Simulation summary

With HISS, we obtain for an O vacancy near the interface of amorphous SiO2 on amorphous InGaZnO4 (model 2) (6.4 Å into the amorphous InGaZnO4 from interface 2, at a site bonded to 2 Ga + 1 In + 1 Zn) (remark: one site in one model; shallow levels aren't counted; includes a wider rearrangement of the stack; a lower structure may be missing) a stable charge state across the a-InGaZnO4 band gap of 2 e.